Calculated properties

Compound & Case & Method & Remark & Result \\
\hline
Cl-passivated 2×1 Si(100) surface with each dimer atom capped by a single Cl & one impact of a neutral 25 eV Cl atom, incident along the normal, on a line that passes 1.91 Å from Si 1.2 Å below the top and 0.14 Å from Si 2.5 Å below the top, slab at 0 K, depths below the host's highest atom, negative above it & r2SCAN molecular dynamics & the slab is thin for this impact; one trajectory, not a mean & depth of the projectile at t = 33.3 fs -0.77 Å; depth of the projectile at t = 38.6 fs -0.14 Å; depth of the projectile at t = 51.7 fs 1.18 Å; depth of the projectile at t = 90.5 fs 1.75 Å; depth of the projectile at t = 257.4 fs 2.57 Å; depth of the projectile at t = 383.4 fs 1.98 Å \\
aminated monoclinic HfO2(001), with 3.8 bridging NH2 and 3.8 bridging OH per nm², after adding 3.8 HF per nm² & one impact of a neutral 50 eV Ar atom, incident along the normal, on a line that passes 0.12 Å from F 0.3 Å above the top and 1.94 Å from Hf 0.8 Å below the top, slab at 0 K, depths below the host's highest atom, negative above it & r2SCAN molecular dynamics & one trajectory, not a mean & depth of the projectile at t = 30 fs -0.59 Å; depth of the projectile at t = 61.1 fs -0.16 Å; depth of the projectile at t = 97.1 fs -1.43 Å; depth of the projectile at t = 110.6 fs -2.04 Å; depth of the projectile at t = 124.1 fs -2.66 Å; depth of the projectile at t = 151.1 fs -3.89 Å \\